With vdW-DF, we obtain for InGa2B2Bi5 (space group R3m) (+2.4% biaxial strain in the (0001) plane) a density of states N(E) averaged over approximately EF ± 0.2 eV of 0.189 states/eV per atom.